Calculated properties

[HSE06] LiGeI3 (space group P1): computed smallest direct band-gap energy E_g,dir = 2.36 eV